Simulation summary

HSE06 on r2SCAN geometries gives an O atom (bonded to 2 In and 1 Ga; 2.83 Å from the defect) at an O vacancy (charge +2; the missing O was bonded to 1 Ga and 2 Zn; nearest metals Zn at 2.4 Å, Zn at 2.5 Å, Ga at 2.7 Å, In at 2.9 Å and Ga at 3.4 Å) in amorphous multicomponent oxide with In, Ga and Zn cations in a mole ratio of 5:1:3 (remark: such values missed their lab check; a learned potential made the glass) a ¹⁷O QCC (C_Q) of 5.70 MHz.
HSE06 ΔSCF on r2SCAN+rVV10 geometries gives a Cl atom (bonded to B, and to Mg of the surface; one of 3 alike) of intact adsorbed BCl3 on bare (100) face of MgO (coverage 0.71 × 10¹⁴ cm⁻²) (remark: its lab check passed, but had no case like this; a bond of the surface opens) a Cl 2p3/2 binding energy (referenced to the vacuum level of the adsorbate-free surface, calibrated to one measured line) of 203.72 eV.
r2SCAN-D4//ωB97X-D3(BJ) predicts that the gas-phase dissociative electron attachment e⁻ + WSF2 → WF2⁻ + S (remark: not checked against measurements; a ground state's spin is unsure) has a thermochemical threshold at 0 K of 4.80 eV.
ωB97M-V//ωB97X-D3(BJ) gives the gas-phase dissociation BMe2(NCO)⁺ → BMe(NCO)⁺ + CH3 (remark: not checked against measurements) a dissociation energy at 0 K of 0.61 eV.
r2SCAN ΔSCF predicts that a Zn$_\text{i}$ center in zinc-blende SiGe in F-43m (an ordered alloy, charge 0, atom: Si with 4 Ge at 2.41 to 2.46 Å and 1 Zn at 2.47 Å, 2.5 Å from the defect) (remark: such values missed their lab check; one k-point can split like atoms by about 0.3 eV; the frozen core may make Si's shifts 10 to 20% too large) has a Si 2p XPS chemical shift relative to the defect-free host of 0.12 eV, an initial-state Si 2p binding-energy shift with respect to the pristine crystal of 0.19 eV and a final-state relaxation contribution to the Si 2p BE shift from the perfect-lattice value of -0.07 eV.
r2SCAN+rVV10 on r2SCAN geometries predicts that La_i in amorphous AlN (charge q = +1, E$_{F}$ − E$_{VBM}$ = E$_{g}$/2, mean of the per-cell minimum-energy sites) (remark: not checked against measurements; a learned potential made the glass; the glass settled further in some cells) has an E$_{sol}$ (ref. bulk La) of -0.48 eV and an incorporation energy relative to an isolated La atom of -4.70 eV.
HSE06 gives O vacancy in the vicinity of the a-In$_{3}$GaZn$_{2}$O$_{8}$/a-HfO$_{2}$ interface (at a depth of 4.4 Å in amorphous HfO$_{2}$ from interface 1, 3-fold coordinated by Hf) (remark: one site in one model; this method missed its lab check) an isotropic HFCC (177Hf) of the atom with the largest spin population, charge state +1 of 205.6 MHz.
DD-PBE0 on HSE06 geometries predicts that the (O$_\text{i}$–O$_\text{C}$) defect complex in 4H-SiC in P6$_{3}$mc (4H polytype, charge +1, spin 1/2, on the hexagonal site of C, about Cs symmetry, nucleus: C with 4 Si at 1.87 to 1.89 Å, 1.89 Å from the atom with the most spin) (remark: this charge is never the stable one) has a carbon-13 contact hyperfine coupling of 32.9 MHz, a dipolar ¹³C hyperfine coupling constant T (A∥ = a$_{iso}$ + 2T) of 5.49 MHz and a Voronoi spin population of the atom of 0.067 electrons.